Relaxed structures from a DFT study of N2H4 adsorbed on Rh(211) precovered with 2.8 CH2CHCH2 per nm²

They can include metastable forms and reference structures, such as a clean host or a free molecule. Learned potentials proposed many of the starting structures, and made any amorphous part.

A slab (C9H19N2Rh72), relaxed in rev-vdW-DF2 with the first 36 atoms held:
102
Lattice="10.4379 0 0 -2.0876 10.227 0 0 0 25" pbc="T T F"
Rh 9.394 0.852 6
Rh 7.307 2.557 6
Rh 5.219 4.261 6
Rh 3.131 5.966 6
Rh 1.044 7.67 6
Rh -1.044 9.375 6
Rh 3.479 0 6.778
Rh 1.392 1.704 6.778
Rh -0.696 3.409 6.778
Rh 7.654 5.114 6.778
Rh 5.567 6.818 6.778
Rh 3.479 8.523 6.778
Rh 5.915 0.852 7.556
Rh 3.827 2.557 7.556
Rh 1.74 4.261 7.556
Rh -0.348 5.966 7.556
Rh 8.002 7.67 7.556
Rh 5.915 9.375 7.556
Rh 0 0 8.334
Rh 8.35 1.704 8.334
Rh 6.263 3.409 8.334
Rh 4.175 5.114 8.334
Rh 2.088 6.818 8.334
Rh 0 8.523 8.334
Rh 2.436 0.852 9.112
Rh 0.348 2.557 9.112
Rh 8.698 4.261 9.112
Rh 6.611 5.966 9.112
Rh 4.523 7.67 9.112
Rh 2.436 9.375 9.112
Rh 6.959 0 9.89
Rh 4.871 1.704 9.89
Rh 2.783 3.409 9.89
Rh 0.696 5.114 9.89
Rh -1.392 6.818 9.89
Rh 6.959 8.523 9.89
Rh 9.382 0.837 10.648
Rh 7.299 2.544 10.649
Rh 5.21 4.254 10.644
Rh 3.116 5.955 10.648
Rh 1.034 7.656 10.644
Rh -1.059 9.362 10.65
Rh 1.389 1.679 11.432
Rh 9.735 3.396 11.399
Rh 7.638 5.105 11.397
Rh 5.545 6.806 11.409
Rh 3.449 8.521 11.434
Rh 1.381 10.215 11.397
Rh 3.83 2.55 12.2
Rh 1.751 4.271 12.212
Rh -0.356 5.978 12.194
Rh 8.009 7.669 12.224
Rh 5.911 9.39 12.2
Rh 5.903 0.846 12.251
Rh 10.419 0.002 13.011
Rh 8.36 1.711 13.022
Rh 6.282 3.422 12.987
Rh 4.168 5.112 13.02
Rh 2.086 6.805 13.022
Rh -0.017 8.502 12.951
Rh 0.34 2.557 13.708
Rh 8.69 4.235 13.676
Rh 6.581 5.964 13.692
Rh 4.508 7.657 13.7
Rh 2.424 0.824 13.764
Rh 2.396 9.366 13.766
Rh 4.932 1.819 14.498
Rh 2.735 3.381 14.465
Rh 0.641 5.094 14.468
Rh 8.989 6.74 14.524
Rh 6.911 8.508 14.458
Rh 4.85 10.197 14.515
H -0.523 9.345 15.507
N 0.273 9.999 15.639
N 1.497 9.194 15.688
H 6.059 3.885 15.845
H 1.264 8.212 15.891
C 5.698 2.9 16.161
H 3.804 4.881 16.311
C 8.045 0.054 16.41
C 3.372 3.872 16.384
C 7.055 9.321 16.381
H 2.132 9.577 16.398
H 2.247 0.321 16.501
H 8.305 1.118 16.468
C 4.326 2.788 16.518
H 8.294 4.956 16.471
C 0.509 5.632 16.486
C 8.454 6.04 16.484
H 8.043 9.778 16.524
C -0.652 6.521 16.571
C 4.607 9.885 16.618
H 6.444 2.295 16.679
H 1.467 6.074 16.801
H 4.414 8.83 16.85
H 0.354 4.641 16.945
H 7.633 6.613 16.915
H 2.496 3.818 17.041
H -0.505 7.534 16.971
H 6.906 8.444 17.028
H 6 0.369 17.076
H 4.016 1.93 17.131

A slab (C9H19N2Rh72), relaxed in rev-vdW-DF2 with the first 36 atoms held:
102
Lattice="10.4379 0 0 -2.0876 10.227 0 0 0 25" pbc="T T F"
Rh 9.394 0.852 6
Rh 7.307 2.557 6
Rh 5.219 4.261 6
Rh 3.131 5.966 6
Rh 1.044 7.67 6
Rh -1.044 9.375 6
Rh 3.479 0 6.778
Rh 1.392 1.704 6.778
Rh -0.696 3.409 6.778
Rh 7.654 5.114 6.778
Rh 5.567 6.818 6.778
Rh 3.479 8.523 6.778
Rh 5.915 0.852 7.556
Rh 3.827 2.557 7.556
Rh 1.74 4.261 7.556
Rh -0.348 5.966 7.556
Rh 8.002 7.67 7.556
Rh 5.915 9.375 7.556
Rh 0 0 8.334
Rh 8.35 1.704 8.334
Rh 6.263 3.409 8.334
Rh 4.175 5.114 8.334
Rh 2.088 6.818 8.334
Rh 0 8.523 8.334
Rh 2.436 0.852 9.112
Rh 0.348 2.557 9.112
Rh 8.698 4.261 9.112
Rh 6.611 5.966 9.112
Rh 4.523 7.67 9.112
Rh 2.436 9.375 9.112
Rh 6.959 0 9.89
Rh 4.871 1.704 9.89
Rh 2.783 3.409 9.89
Rh 0.696 5.114 9.89
Rh -1.392 6.818 9.89
Rh 6.959 8.523 9.89
Rh 9.38 0.842 10.646
Rh 7.292 2.545 10.649
Rh -1.052 9.367 10.644
Rh 5.205 4.246 10.661
Rh 3.117 5.952 10.651
Rh 1.031 7.653 10.654
Rh 1.376 1.691 11.408
Rh 9.723 3.402 11.401
Rh 7.638 5.104 11.417
Rh 5.556 6.794 11.419
Rh 3.469 8.513 11.395
Rh 1.375 10.218 11.401
Rh 5.907 0.872 12.191
Rh 3.835 2.553 12.233
Rh 1.738 4.276 12.201
Rh -0.352 5.97 12.237
Rh 8.003 7.66 12.204
Rh 5.933 9.383 12.207
Rh 10.431 0 13.012
Rh 8.349 1.707 13.026
Rh 6.262 3.4 13.009
Rh 4.146 5.107 13.009
Rh 2.095 6.824 13.03
Rh 0.012 8.531 12.998
Rh 2.41 0.844 13.696
Rh 0.326 2.54 13.684
Rh 8.671 4.251 13.694
Rh 4.509 7.684 13.693
Rh 2.423 9.357 13.684
Rh 6.58 5.939 13.781
Rh 4.82 10.204 14.445
Rh 4.829 1.642 14.52
Rh 2.717 3.378 14.474
Rh 0.63 5.043 14.509
Rh -1.361 6.87 14.489
Rh 6.925 8.504 14.463
H 5.61 4.402 15.599
N 6.017 5.343 15.736
H -0.118 8.85 15.848
H 4.186 6.075 15.903
C -0.568 7.903 16.168
H 8.124 10.024 16.217
H 6.85 5.239 16.327
C 6.986 0.645 16.416
H 5.349 7.109 16.357
C 7.624 9.055 16.353
C 5.852 1.555 16.495
C 2.475 3.771 16.522
C 0.092 4.577 16.532
C 1.487 4.837 16.549
N 5.045 6.129 16.48
C 8.489 7.908 16.511
C 4.51 1.107 16.577
H 7.969 1.104 16.582
H -0.245 3.537 16.609
H 4.326 0.03 16.661
H 6.07 2.606 16.718
H 0.112 7.245 16.711
H 1.837 5.848 16.788
H 2.091 2.806 16.888
H -0.604 5.308 16.946
H 3.757 1.738 17.043
H 3.45 4.03 16.954
H 6.77 9.1 17.037
H 4.763 9.931 16.973
H 8.106 7.081 17.122

A slab (C9H19N2Rh72), relaxed in rev-vdW-DF2 with the first 36 atoms held:
102
Lattice="10.4379 0 0 -2.0876 10.227 0 0 0 25" pbc="T T F"
Rh 9.394 0.852 6
Rh 7.307 2.557 6
Rh 5.219 4.261 6
Rh 3.131 5.966 6
Rh 1.044 7.67 6
Rh -1.044 9.375 6
Rh 3.479 0 6.778
Rh 1.392 1.704 6.778
Rh -0.696 3.409 6.778
Rh 7.654 5.114 6.778
Rh 5.567 6.818 6.778
Rh 3.479 8.523 6.778
Rh 5.915 0.852 7.556
Rh 3.827 2.557 7.556
Rh 1.74 4.261 7.556
Rh -0.348 5.966 7.556
Rh 8.002 7.67 7.556
Rh 5.915 9.375 7.556
Rh 0 0 8.334
Rh 8.35 1.704 8.334
Rh 6.263 3.409 8.334
Rh 4.175 5.114 8.334
Rh 2.088 6.818 8.334
Rh 0 8.523 8.334
Rh 2.436 0.852 9.112
Rh 0.348 2.557 9.112
Rh 8.698 4.261 9.112
Rh 6.611 5.966 9.112
Rh 4.523 7.67 9.112
Rh 2.436 9.375 9.112
Rh 6.959 0 9.89
Rh 4.871 1.704 9.89
Rh 2.783 3.409 9.89
Rh 0.696 5.114 9.89
Rh -1.392 6.818 9.89
Rh 6.959 8.523 9.89
Rh 9.38 0.842 10.646
Rh 7.292 2.545 10.649
Rh -1.052 9.367 10.644
Rh 5.205 4.246 10.661
Rh 3.117 5.952 10.651
Rh 1.031 7.653 10.653
Rh 1.376 1.691 11.407
Rh 9.723 3.402 11.401
Rh 7.638 5.104 11.417
Rh 5.556 6.794 11.419
Rh 3.469 8.513 11.395
Rh 1.375 10.218 11.4
Rh 5.907 0.872 12.192
Rh 3.834 2.553 12.233
Rh 1.738 4.276 12.201
Rh -0.352 5.97 12.237
Rh 8.003 7.66 12.204
Rh 5.933 9.383 12.207
Rh 10.431 0.001 13.011
Rh 8.348 1.707 13.026
Rh 6.262 3.4 13.009
Rh 4.147 5.107 13.008
Rh 2.095 6.823 13.031
Rh 0.011 8.531 12.997
Rh 2.409 0.845 13.695
Rh 0.326 2.541 13.684
Rh 8.671 4.251 13.694
Rh 4.509 7.684 13.694
Rh 2.423 9.355 13.683
Rh 6.58 5.94 13.781
Rh 4.818 10.205 14.446
Rh 4.826 1.639 14.52
Rh 2.717 3.38 14.473
Rh 0.63 5.043 14.509
Rh -1.362 6.869 14.488
Rh 6.925 8.507 14.463
H 5.614 4.401 15.599
N 6.022 5.341 15.737
H -0.119 8.854 15.843
H 4.196 6.083 15.906
C -0.573 7.908 16.163
H 8.127 10.037 16.208
H 6.858 5.234 16.323
C 7.623 9.07 16.349
C 6.967 0.648 16.418
H 5.365 7.106 16.373
C 5.823 1.547 16.502
C 2.476 3.77 16.522
C 0.094 4.58 16.534
C 1.49 4.838 16.549
N 5.054 6.126 16.485
C 8.484 7.921 16.507
H 4.314 0.004 16.642
C 4.486 1.083 16.57
H 7.945 1.115 16.589
H -0.244 3.54 16.612
H 6.029 2.597 16.741
H 0.105 7.249 16.708
H 1.842 5.849 16.786
H 2.089 2.807 16.888
H -0.6 5.312 16.948
H 3.721 1.702 17.031
H 3.452 4.027 16.954
H 6.77 9.12 17.034
H 4.753 9.93 16.97
H 8.099 7.096 17.12

A slab (C9H19N2Rh72), relaxed in rev-vdW-DF2 with the first 36 atoms held:
102
Lattice="10.4379 0 0 -2.0876 10.227 0 0 0 25" pbc="T T F"
Rh 9.394 0.852 6
Rh 7.307 2.557 6
Rh 5.219 4.261 6
Rh 3.131 5.966 6
Rh 1.044 7.67 6
Rh -1.044 9.375 6
Rh 3.479 0 6.778
Rh 1.392 1.704 6.778
Rh -0.696 3.409 6.778
Rh 7.654 5.114 6.778
Rh 5.567 6.818 6.778
Rh 3.479 8.523 6.778
Rh 5.915 0.852 7.556
Rh 3.827 2.557 7.556
Rh 1.74 4.261 7.556
Rh -0.348 5.966 7.556
Rh 8.002 7.67 7.556
Rh 5.915 9.375 7.556
Rh 0 0 8.334
Rh 8.35 1.704 8.334
Rh 6.263 3.409 8.334
Rh 4.175 5.114 8.334
Rh 2.088 6.818 8.334
Rh 0 8.523 8.334
Rh 2.436 0.852 9.112
Rh 0.348 2.557 9.112
Rh 8.698 4.261 9.112
Rh 6.611 5.966 9.112
Rh 4.523 7.67 9.112
Rh 2.436 9.375 9.112
Rh 6.959 0 9.89
Rh 4.871 1.704 9.89
Rh 2.783 3.409 9.89
Rh 0.696 5.114 9.89
Rh -1.392 6.818 9.89
Rh 6.959 8.523 9.89
Rh 9.381 0.834 10.646
Rh 7.298 2.554 10.64
Rh 1.035 7.656 10.638
Rh -1.06 9.357 10.647
Rh 5.204 4.261 10.658
Rh 3.124 5.946 10.664
Rh 1.385 1.677 11.429
Rh 9.732 3.39 11.402
Rh 7.634 5.106 11.4
Rh 5.542 6.796 11.416
Rh 3.451 8.511 11.421
Rh 1.383 10.216 11.391
Rh 5.924 0.847 12.215
Rh 3.817 2.554 12.179
Rh 1.746 4.273 12.199
Rh -0.355 5.976 12.191
Rh 5.923 9.377 12.2
Rh 7.997 7.664 12.256
Rh -0.006 8.494 12.947
Rh 10.432 0.006 12.99
Rh 8.342 1.709 13.017
Rh 6.268 3.407 13.001
Rh 2.081 6.807 13.008
Rh 4.17 5.125 13.249
Rh 0.329 2.545 13.703
Rh 8.696 4.23 13.68
Rh 6.612 5.965 13.708
Rh 4.51 7.709 13.688
Rh 2.413 0.801 13.769
Rh 2.402 9.368 13.765
Rh 4.849 1.735 14.442
Rh 2.737 3.323 14.446
Rh 6.927 0.006 14.475
Rh 0.648 5.075 14.465
Rh 9.019 6.742 14.534
Rh 6.978 8.56 14.494
C 4.442 5.269 15.389
H -0.52 9.315 15.521
H 5.532 5.458 15.567
N 0.276 9.971 15.646
H 3.857 6.145 15.713
N 1.503 9.166 15.69
H 1.261 8.178 15.859
C 4.001 4.001 15.998
H 10.078 0.201 16.171
C 4.975 2.922 16.178
H 6.032 3.236 16.159
C 7.482 9.466 16.329
C 7.39 0.531 16.44
H 7.952 1.474 16.407
H 2.121 9.528 16.424
H 2.257 0.29 16.51
H 8.254 4.993 16.488
C 0.527 5.518 16.504
C 8.484 6.065 16.498
C 6.065 9.542 16.532
C -0.593 6.461 16.583
H 3.192 4.075 16.748
H 0.322 4.524 16.936
H 1.493 5.916 16.85
H 7.704 6.689 16.939
H 8.035 8.746 16.942
H 6.477 0.585 17.043
H 4.758 2.248 17.021
H -0.385 7.465 16.98
H 5.572 8.673 16.981
